Calculations on K2Zn3Cl8 [C2/m] with r2SCAN+rVV10 yield an electron effective mass for density of states calculations of 0.47 m₀, a N_c at 300 K of 8.1e+18 cm⁻³, an energy of the next conduction band above the lowest one of 1.16 eV, a m_h of 10 m₀, a density-of-states mass m_d* for holes of 16 m₀ and a VB effective density of states at 300 K of 1.6e+21 cm⁻³.
Calculations on Cs2K3CuSb2 [R-3m] with r2SCAN+rVV10 yield an electron effective mass for density of states calculations of 0.25 m₀, a N_c at 300 K of 3.1e+18 cm⁻³, an energy of the next conduction band above the lowest one of 0.49 eV, a m_h of 4.1 m₀, a density-of-states mass m_d* for holes of 11 m₀ and a VB effective density of states at 300 K of 8.9e+20 cm⁻³.
With r2SCAN+rVV10, we obtain for C10H6F4O4 [P21/c, #14] an electron effective mass for density of states calculations of 11 m₀, a N_c at 300 K of 8.9e+20 cm⁻³, an energy of the next conduction band above the lowest one of 0.00 eV, a m_h of 9.1 m₀, a density-of-states mass m_d* for holes of 13 m₀ and a VB effective density of states at 300 K of 1.2e+21 cm⁻³.
With r2SCAN+rVV10, we obtain for Mg2Al2Po5 [P-3m1] an electron effective mass for density of states calculations of 0.064 m₀, a N_c at 300 K of 4e+17 cm⁻³, an energy of the next conduction band above the lowest one of 0.83 eV, a m_h of 0.91 m₀, a density-of-states mass m_d* for holes of 4.1 m₀ and a VB effective density of states at 300 K of 2.1e+20 cm⁻³.
With r2SCAN meta-GGA, we obtain for Pb(OH)Br (lead hydroxybromide) [Pnma, #62] an electron effective mass for density of states calculations of 1.6 m₀, a N_c at 300 K of 5.2e+19 cm⁻³, an energy of the next conduction band above the lowest one of 0.03 eV, a m_h of 1.5 m₀, a density-of-states mass m_d* for holes of 3.1 m₀ and a VB effective density of states at 300 K of 1.4e+20 cm⁻³.
With r2SCAN+rVV10, we obtain for ClIrS [P3m1, #156] an electron effective mass for density of states calculations of 2.3 m₀, a N_c at 300 K of 8.6e+19 cm⁻³, an energy of the next conduction band above the lowest one of 0.15 eV, a m_h of 1.4 m₀, a density-of-states mass m_d* for holes of 5.4 m₀ and a VB effective density of states at 300 K of 3.1e+20 cm⁻³.
Calculations on Cu6TaNbS8 [P-4m2] with r2SCAN meta-GGA yield an electron effective mass for density of states calculations of 1.5 m₀, a N_c at 300 K of 4.4e+19 cm⁻³, an energy of the next conduction band above the lowest one of 0.11 eV, a m_h of 0.98 m₀, a density-of-states mass m_d* for holes of 2.3 m₀ and a VB effective density of states at 300 K of 8.6e+19 cm⁻³.
With r2SCAN+rVV10, we obtain for AgAu2CsSe2 [C2/m, #12] an electron effective mass for density of states calculations of 0.50 m₀, a N_c at 300 K of 8.7e+18 cm⁻³, an energy of the next conduction band above the lowest one of 0.35 eV, a m_h of 0.49 m₀, a density-of-states mass m_d* for holes of 0.48 m₀ and a VB effective density of states at 300 K of 8.4e+18 cm⁻³.
Calculations on Bi2CeLi3S6 [C2/m, #12] with r2SCAN meta-GGA yield an electron effective mass for density of states calculations of 1.4 m₀, a N_c at 300 K of 4e+19 cm⁻³, a CB1–CB2 separation within the CBM spin channel of 0.12 eV, an energy separation to the opposite-spin conduction band minimum of 0.22 eV, a density-of-states mass m_d* for holes of 24 m₀ and a VB effective density of states at 300 K of 2.9e+21 cm⁻³.
Calculations on Sr3Ti2MoO9 [C2/m] with r2SCAN+U yield an electron effective mass for density of states calculations of 1.4 m₀, a N_c at 300 K of 4.1e+19 cm⁻³, a CB1–CB2 separation within the CBM spin channel of 0.46 eV, a m_h of 2.3 m₀, a density-of-states mass m_d* for holes of 4.3 m₀ and a VB effective density of states at 300 K of 2.2e+20 cm⁻³.
Calculations on GeRbSbTe3 [P21/m, #11] with r2SCAN+rVV10 yield an electron effective mass for density of states calculations of 0.70 m₀, a N_c at 300 K of 1.5e+19 cm⁻³, an energy of the next conduction band above the lowest one of 0.31 eV, a m_h of 0.48 m₀, a density-of-states mass m_d* for holes of 1.6 m₀ and a VB effective density of states at 300 K of 5.2e+19 cm⁻³.
With r2SCAN meta-GGA, we obtain for AgGaS2 (silver gallium sulfide) [Pmn21, #31] an electron effective mass for density of states calculations of 0.14 m₀, a N_c at 300 K of 1.4e+18 cm⁻³, an energy of the next conduction band above the lowest one of 0.97 eV, a m_h of 0.86 m₀, a density-of-states mass m_d* for holes of 1.2 m₀ and a VB effective density of states at 300 K of 3.4e+19 cm⁻³.
Calculations on K3USb3Se8 [R-3m] with r2SCAN+rVV10 yield an electron effective mass for density of states calculations of 1.2 m₀, a N_c at 300 K of 3.4e+19 cm⁻³, a CB1–CB2 separation within the CBM spin channel of 0.05 eV, a m_h of 7.2 m₀, a density-of-states mass m_d* for holes of 8.0 m₀ and a VB effective density of states at 300 K of 5.7e+20 cm⁻³.
With r2SCAN meta-GGA, we obtain for AlO6Y3 [Cmc21, #36] an electron effective mass for density of states calculations of 0.88 m₀, a N_c at 300 K of 2.1e+19 cm⁻³, an energy of the next conduction band above the lowest one of 0.32 eV, a m_h of 2.0 m₀, a density-of-states mass m_d* for holes of 3.8 m₀ and a VB effective density of states at 300 K of 1.9e+20 cm⁻³.
Calculations on Pb2MnO4 [P-421c] with r2SCAN+U yield an electron effective mass for density of states calculations of 3.8 m₀, a N_c at 300 K of 1.9e+20 cm⁻³, a CB1–CB2 separation within the CBM spin channel of 0.00 eV, a m_h of 6.5 m₀, a density-of-states mass m_d* for holes of 4.0 m₀ and a VB effective density of states at 300 K of 2e+20 cm⁻³.
Calculations on C18H6S3 [P21, #4] with r2SCAN+rVV10 yield an electron effective mass for density of states calculations of 7.0 m₀, a N_c at 300 K of 4.7e+20 cm⁻³, an energy of the next conduction band above the lowest one of 0.00 eV, a m_h of 3.4 m₀, a density-of-states mass m_d* for holes of 3.2 m₀ and a VB effective density of states at 300 K of 1.4e+20 cm⁻³.
With r2SCAN meta-GGA, we obtain for Cm5Nb2O12 [C2/m, #12] an electron effective mass for density of states calculations of 4.5 m₀, a N_c at 300 K of 2.4e+20 cm⁻³, a CB1–CB2 separation within the CBM spin channel of 0.46 eV, a m_h of 4.2 m₀, a density-of-states mass m_d* for holes of 6.1 m₀ and a VB effective density of states at 300 K of 3.8e+20 cm⁻³.
Calculations on Cl6CsTlU [P-31c, #163] with r2SCAN+U yield an electron effective mass for density of states calculations of 10 m₀, a N_c at 300 K of 8.5e+20 cm⁻³, a CB1–CB2 separation within the CBM spin channel of 0.00 eV, an energy separation to the opposite-spin conduction band minimum of 0.92 eV, a m_h of 27 m₀ and a density-of-states mass m_d* for holes of 7.8 m₀.
Calculations on GdCl2 (gadolinium dichloride) [R3m, #160] with r2SCAN+rVV10 yield an electron effective mass for density of states calculations of 5.5 m₀, a N_c at 300 K of 3.3e+20 cm⁻³, a CB1–CB2 separation within the CBM spin channel of 0.14 eV, an energy separation to the opposite-spin conduction band minimum of 0.77 eV, a m_h of 0.63 m₀ and a density-of-states mass m_d* for holes of 0.40 m₀.
With r2SCAN+rVV10, we obtain for Cd2Cl8InTl [C2/m, #12] an electron effective mass for density of states calculations of 0.76 m₀, a N_c at 300 K of 1.7e+19 cm⁻³, an energy of the next conduction band above the lowest one of 1.46 eV, a m_h of 1.2 m₀, a density-of-states mass m_d* for holes of 4.5 m₀ and a VB effective density of states at 300 K of 2.4e+20 cm⁻³.
With r2SCAN+rVV10, we obtain for BaFLaSe2 [P4/nmm, #129] an electron effective mass for density of states calculations of 0.91 m₀, a N_c at 300 K of 2.2e+19 cm⁻³, an energy of the next conduction band above the lowest one of 0.57 eV, a m_h of 1.8 m₀, a density-of-states mass m_d* for holes of 5.1 m₀ and a VB effective density of states at 300 K of 2.9e+20 cm⁻³.
Calculations on Cl7CsNa2Sn2 [Imm2, #44] with r2SCAN+rVV10 yield an electron effective mass for density of states calculations of 1.4 m₀, a N_c at 300 K of 4.1e+19 cm⁻³, an energy of the next conduction band above the lowest one of 0.21 eV, a m_h of 0.35 m₀, a density-of-states mass m_d* for holes of 0.92 m₀ and a VB effective density of states at 300 K of 2.2e+19 cm⁻³.
With r2SCAN meta-GGA, we obtain for InMnS3Sc [Cmcm, #63] an electron effective mass for density of states calculations of 2.3 m₀, a N_c at 300 K of 9e+19 cm⁻³, a CB1–CB2 separation within the CBM spin channel of 0.00 eV, a m_h of 0.62 m₀, a density-of-states mass m_d* for holes of 0.79 m₀ and a VB effective density of states at 300 K of 1.7e+19 cm⁻³.
With r2SCAN meta-GGA, we obtain for BrClCu4I2 [I-42m, #121] an electron effective mass for density of states calculations of 0.22 m₀, a N_c at 300 K of 2.6e+18 cm⁻³, an energy of the next conduction band above the lowest one of 2.04 eV, a m_h of 1.2 m₀, a density-of-states mass m_d* for holes of 2.5 m₀ and a VB effective density of states at 300 K of 1e+20 cm⁻³.